Ti2NbTe6 [#12]
functional: r2SCAN+rVV10
exfoliation energy: 21.2 meV/Å^2
exfoliation energy per atom: 86 meV per atom
exfoliation energy E_exf referenced to a more stable stacking sequence: 23.5 meV/Å^2
single-layer electronic density of states at the Fermi energy: 0.42 per eV per atom
monolayer work function: 4.86 eV